HSEsol gives CoFe8Ni3 [P2/m] a theoretical band gap of 0.0 eV. r2SCAN meta-GGA predicts that AuLaPdSn2 [P4/nmm, No. 129] (-0.75% axial strain in the [110] direction) has a mean transverse strain of 0.270 %. HLE16 gives BeCdS4Zn2 [I-42m, No. 121] a mean electron mass of 0.31 m_e. DFT (PBEsol) gives GdPd2Si2 [I4/mmm, No. 139] (uniaxial ε_[001] = -4.5%, ε⊥ = 0) a net moment of 1.4 μB/atom.